Ti3Si2N6 [P-3m1]; DFT (r2SCAN); negative of the ratio of the real to the imaginary part of the permittivity at 633 nm 0.01; reflectivity at 633 nm 24 %; absolute reflectance anisotropy between polarizations at 633 nm 28 points; ⟨ε2^inter⟩ (λ = 800–2500 nm) 12.1; mean absorption cross section per unit volume of a small sphere in water at wavelengths from 700 to 1350 nm 20.0 μm² per μm³; mean absorption cross section per unit volume of a small sphere in water at wavelengths from 400 to 700 nm 14.2 μm² per μm³